Computed values

Crystal & Case & Method & Remark & Result \\
\hline
silicon monovacancy near the interface of Si$_3$N$_4$ with the (001) face of silicon & depth 3.8 Å in Si (interface 1), site coordinated by 4 Si & HSE06 & one site in one model; the defect moves or rebonds away from this site; includes a wider rearrangement of the stack; the carrier is trapped on other atoms nearby; its rebonding leaves an atom further out short of a bond; not converged with the cell's size; this method missed its lab check; includes rebonding & unrelaxed charge transition level (0 → -1, initial-state geometry) with respect to the valence band top of Si 1.07 eV; relaxation energy after the vertical transition from charge 0 to -1 0.36 eV; unrelaxed charge transition level (-1 → 0, initial-state geometry) with respect to the valence band top of Si 0.48 eV; relaxation energy after the vertical transition from charge -1 to 0 0.23 eV; mass-weighted displacement ΔQ between charge states 0 and -1 3.2 amu^½ Å \\
H interstitial near the SiO$_2$/Si(001) interface (model 2) & d = 1.3 Å into Si from interface 1, 2-fold Si coordination for q = +1, 1-fold for q = -1 & HSE06 & one site in one model; this method missed its lab check; includes rebonding & unrelaxed charge transition level (0 → -1, initial-state geometry) with respect to the valence band top of Si 1.33 eV; relaxation energy after the vertical transition from charge 0 to -1 0.45 eV; unrelaxed charge transition level (-1 → 0, initial-state geometry) with respect to the valence band top of Si 0.30 eV; relaxation energy after the vertical transition from charge -1 to 0 0.59 eV; mass-weighted displacement ΔQ between charge states 0 and -1 3.7 amu^½ Å \\
interstitial O in the Si$_2$N$_2$O/Si(001) interface region & 4.4 Å from interface 1 in a-Si$_2$N$_2$O, bonded to 2 Si for q = 0 and to 3 Si for q = -2 & HSE06 & one site in one model; a metastable level; not converged with the cell's size; this method missed its lab check & unrelaxed charge transition level (-1 → -2, initial-state geometry) with respect to the valence band top of Si 1.45 eV; relaxation energy after the vertical transition from charge -1 to -2 1.10 eV; mass-weighted displacement ΔQ between charge states -1 and -2 2.0 amu^½ Å \\
a Si vacancy near the interface of Si4O5N2 on Si(001) & 7.7 Å into the Si from interface 1, at a site bonded to 4 Si & HSE06 & one site in one model; a nearby site is lower; a lower state of another sort isn't counted; a broken-symmetry spin state; this method missed its lab check & unrelaxed charge transition level (+1 → 0, initial-state geometry) with respect to the valence band top of Si 0.26 eV; relaxation energy after the vertical transition from charge +1 to 0 0.18 eV; unrelaxed charge transition level (0 → +1, initial-state geometry) with respect to the valence band top of Si -0.07 eV; relaxation energy after the vertical transition from charge 0 to +1 0.15 eV; mass-weighted displacement ΔQ between charge states +1 and 0 2.0 amu^½ Å \\
Si-site vacancy close to the interface of a Hf$_{0.5}$Zr$_{0.5}$O$_2$/SiO$_2$ bilayer on Si(001) & in Si, 1.7 Å from interface 1 (upper Si(001) face in contact with SiO$_2$), site coordinated by 4 Si & HSE06 & one site in one model; one charge is only metastable; a nearby site is lower; a lower state of another sort isn't counted; the defect moves or rebonds away from this site; includes a wider rearrangement of the stack; this method missed its lab check & unrelaxed charge transition level (+2 → +1, initial-state geometry) with respect to the valence band top of Si 0.18 eV; relaxation energy after the vertical transition from charge +2 to +1 0.21 eV; mass-weighted displacement ΔQ between charge states +2 and +1 2.4 amu^½ Å \\
silicon monovacancy near the interface of HfO$_2$ with the (001) face of silicon & 3.0 Å into the Si from interface 2, the lower (001) face of Si against HfO2, at a site bonded to 4 Si & HSE06 & one site in one model; a nearby site is lower; a lower state of another sort isn't counted; not converged with the cell's size; a broken-symmetry spin state; this method missed its lab check; includes rebonding & unrelaxed charge transition level (+1 → 0, initial-state geometry) with respect to the valence band top of Si 0.81 eV; relaxation energy after the vertical transition from charge +1 to 0 0.54 eV; unrelaxed charge transition level (0 → +1, initial-state geometry) with respect to the valence band top of Si -0.09 eV; relaxation energy after the vertical transition from charge 0 to +1 0.36 eV; mass-weighted displacement ΔQ between charge states +1 and 0 8.2 amu^½ Å \\